Calculated properties

crystal & space group & system & theory & theoretical smallest direct gap [eV] \\
\hline
O3Br & - & 2D slab & r²SCAN+D3(BJ) & 1.297 \\
trigonal CaMg2PBi & P3m1 & +3.6% biaxial strain parallel to (11-20), zero out-of-plane strain & GW (G0W0 from LDA) & 0.609 \\